1. monoclinic Ir₂O₂BrCl₃ [C2]: r2SCAN+rVV10 formation energy -0.60 eV per atom
2. orthorhombic BaSrCd₂Zn₂N₄ [Amm2]: DFT-r2SCAN density 5.933 g/cm³, mean distance to the nearest neighbour 2.107 Å, lattice constant a 5.032 Å, lattice constant b 5.080 Å, lattice constant c 13.94 Å, mean distance from the Cd site to its first shell of neighbours 2.618 Å